amorphous In-Ga-Zn oxide (In:Ga:Zn = 2:1:1), In atom (bonded to 5 O; 3.81 Å from the defect) at an O vacancy holding one H (charge +1; as H on metal; the missing O was bonded to 1 Ga and 2 Zn; nearest metals Ga at 1.9 Å, Zn at 2.0 Å, Zn at 2.8 Å, Zn at 3.0 Å and Zn at 3.3 Å) by LAK on r2SCAN geometries (remark: such values missed their lab check, which had only other elements; a learned potential made the glass) → ¹¹⁵In quadrupolar coupling constant C_Q 284 MHz